Simulation summary

Task: estimate the r2SCAN+rVV10 result for a surface O atom (bonded to Ru, and to W of the adsorbate; 0.8 Å above the adsorbate-free surface's top heavy atom) beside intact adsorbed WF6 on O(2×2)/Ru(0001) surface with hcp-site O at 1/4 ML coverage (0.99 nm⁻² coverage) (remark: partly dissociated, with a bond stretched by over 18%; a bond of the surface opens).
Answer: O–Ru bond length 2.00 Å and O–W(ads) bond length 1.79 Å